According to r2SCAN-D4//ωB97X-D3(BJ), the gas-phase oxidative addition of HCl to CuCl to form CuHCl₂ (remark: the same calculation in ωB97M-V missed its lab check on activation energies) has an enthalpic barrier at 298 K from infinitely separated reactants along the triplet reaction path of 168.0 kJ mol⁻¹. According to r²SCAN, B trapped at a vacancy in W (Im-3m) (B next to 5 W, including the vacancy's formation, B taken from α-rhombohedral B) (remark: not checked against measurements) has an E$_{sol}$ (no ZPE) of 2.90 eV.